Calculated properties

γ-silicon nitride, +0.75% biaxial strain in the (001) plane | DFT (PBEsol) | m_e* 0.38 m_e [measured: Si3N4 (amorphous): electron mass 0.5 m_e (film, approximate value)]
ScAlNb2O8 (C222), +2.4% biaxial strain in the (010) plane | optB88-vdW (remark: doubtful) | m_e* 0.48 m_e
Sc3GaAlN5 (Cm, no. 8), on the lattice of In3GaAlN5 | DFT (LDA) | m_e* 0.39 m_e
anti-CdCl2-type caesium oxide, at 6 GPa | DFT (PBEsol) | m_e* 0.50 m_e